DFT results

Formula & Space group & System & Method & Remark & E_surf [J/m^2] \\
\hline
ZrTiTe3 & P2_1/m, No. 11 & (010) face, 3.8-Å-thick slab & PET-MAD-S 1.6 (machine-learned potential) & - & 0.45 \\
BeCd2SeTe2 & Imm2, No. 44 & (100) face, 8.4-Å-thick slab & SCAN & doubtful: it includes the strain energy of another functional's geometry & 0.20 \\
Mg3SeTe2 & Cc, No. 9 & (010) face, 20.0-Å-thick slab & LAK & doubtful: it includes the strain energy of another functional's geometry & 0.47 \\
RbSr2TaO5 & Immm & (010) surface, 9.4 Å film & r2SCAN & - & 1.15 \\
SnSi8C & Cm, No. 8 & (010) face, 3.7-Å-thick slab & SCAN & doubtful: it includes the strain energy of another functional's geometry & 1.03 \\
Tl4InBr5 & I4/m, No. 87 & (100) face, 20.7-Å-thick slab & r2SCAN & - & 0.10 \\
α-Ga2O3 & R-3c, No. 167 & (0001) face, 4.5-Å-thick slab & r2SCAN & - & 1.34 \\
ZnAs2 & P21/c & (001) surface, 7.8 Å film & PBEsol & - & 0.59 \\
ZrAsS & Immm & (100) surface, 7.2 Å film & MS0 & doubtful: it includes the strain energy of another functional's geometry & 1.25 \\
CaNiSi2 & P6_3/mmc, No. 194 & (11-20) face, 9.6-Å-thick slab & rMS-RPBEl & doubtful: it includes the strain energy of another functional's geometry & 1.03 \\
LaIr2SnSb & P4/nmm & (100) surface, 4.4 Å film & r2SCAN+SOC & - & 0.88 \\
AlBN2 & P-4m2, No. 115 & (100) face, 4.2-Å-thick slab & LDA & doubtful: it includes the strain energy of another functional's geometry & 2.98 \\